Simulation summary

Crystal  Space group  Functional  Result
Cu2MgTiSe4  I-42m  DFT (r2SCAN)  nearest-neighbour Ti–Se distance 2.41 Å; nearest-neighbour Cu–Se distance 2.42 Å; nearest-neighbour Mg–Se distance 2.58 Å
Tl3CrBr6  P2_1/c  r2SCAN+U+rVV10  nearest-neighbour Cr–Br distance 2.52 Å; nearest-neighbour Tl–Br distance 3.18 Å
Ba2GaSnS5  Cmc2_1  r2SCAN+rVV10  nearest-neighbour Ga–S distance 2.24 Å; nearest-neighbour Sn–S distance 2.50 Å; nearest-neighbour Ba–S distance 3.11 Å
Sc3CoAu  Fmmm  DFT (r2SCAN)  nearest-neighbour Sc–Co distance 2.60 Å; minimum Au–Au interatomic distance 2.62 Å
Cs2TcI2Br4  I4/mmm  r2SCAN+rVV10  nearest-neighbour Tc–Br distance 2.53 Å; nearest-neighbour Tc–I distance 2.74 Å; nearest-neighbour Cs–Br distance 3.83 Å
Y8Ge3Te3Se  R-3m  r2SCAN+rVV10  nearest-neighbour Y–Ge distance 2.85 Å; nearest-neighbour Y–Se distance 2.96 Å; nearest-neighbour Y–Te distance 3.10 Å
Y2NbIr4Si3  P-4m2  DFT (r2SCAN)  nearest-neighbour Ir–Si distance 2.39 Å; nearest-neighbour Nb–Ir distance 2.53 Å; nearest-neighbour Y–Si distance 3.11 Å
Ca2Ir4GaP3  P-4m2  DFT (r2SCAN)  nearest-neighbour Ir–P distance 2.27 Å; nearest-neighbour Ir–Ga distance 2.44 Å; nearest-neighbour Ca–Ir distance 3.08 Å
ZrMnCo2Ir2Al2  P-4m2  DFT (r2SCAN)  nearest-neighbour Co–Al distance 2.56 Å; nearest-neighbour Mn–Co distance 2.56 Å; nearest-neighbour Ir–Al distance 2.58 Å; nearest-neighbour Mn–Ir distance 2.58 Å; nearest-neighbour Zr–Ir distance 2.67 Å
Ca2In8Bi  P4/mmm  DFT (r2SCAN)  nearest-neighbour In–Bi distance 3.26 Å; nearest-neighbour Ca–In distance 3.30 Å; minimum In–In interatomic distance 3.30 Å
Sr5Ca3Mn3Ti5O24  P1  r2SCAN+U  nearest-neighbour Mn–O distance 1.88 Å; nearest-neighbour Ti–O distance 1.91 Å; nearest-neighbour Ca–O distance 2.41 Å; nearest-neighbour Sr–O distance 2.48 Å
Re6P13  R-3  DFT (r2SCAN)  minimum P–P interatomic distance 2.16 Å; nearest-neighbour Re–P distance 2.28 Å
La5MgZn4  P4/mmm  DFT (r2SCAN)  nearest-neighbour La–Zn distance 3.19 Å; nearest-neighbour La–Mg distance 3.48 Å
La6CoI10  P-1  r2SCAN+rVV10  nearest-neighbour La–Co distance 2.64 Å; nearest-neighbour La–I distance 3.16 Å
Hf3Ti3CoTe2  P-62m  DFT (r2SCAN)  nearest-neighbour Hf–Co distance 2.51 Å; nearest-neighbour Ti–Te distance 2.88 Å
MnGeO4  I4_1md  r2SCAN+U  nearest-neighbour Ge–O distance 1.87 Å; nearest-neighbour Mn–O distance 1.89 Å
Li2AcAlO4  I-42m  DFT (r2SCAN)  nearest-neighbour Al–O distance 1.78 Å; nearest-neighbour Li–O distance 2.03 Å; nearest-neighbour Ac–O distance 2.52 Å
K2Pa2PuSe6  C2/m  r2SCAN+rVV10  nearest-neighbour Pa–Se distance 2.89 Å; nearest-neighbour Pu–Se distance 2.97 Å; nearest-neighbour K–Se distance 3.29 Å
ZrNb2Ru  Immm  DFT (r2SCAN)  nearest-neighbour Zr–Ru distance 2.78 Å; minimum Nb–Nb interatomic distance 2.79 Å
Ba2Hg3Sn  Cm  DFT (r2SCAN)  minimum Hg–Hg interatomic distance 2.96 Å; nearest-neighbour Hg–Sn distance 2.99 Å; nearest-neighbour Ba–Hg distance 3.52 Å
LaO(NO3)  Pmmn  DFT (r2SCAN)  nearest-neighbour N–O distance 1.22 Å; nearest-neighbour La–O distance 2.38 Å
Y5In  Cmmm  DFT (r2SCAN)  minimum Y–Y interatomic distance 3.44 Å; nearest-neighbour Y–In distance 3.45 Å
LiMgHgF6  C2/c  DFT (r2SCAN)  nearest-neighbour Li–F distance 1.89 Å; nearest-neighbour Mg–F distance 1.92 Å; nearest-neighbour Hg–F distance 2.10 Å
CaPtZn  Pnma  DFT (r2SCAN)  nearest-neighbour Pt–Zn distance 2.60 Å; nearest-neighbour Ca–Pt distance 2.98 Å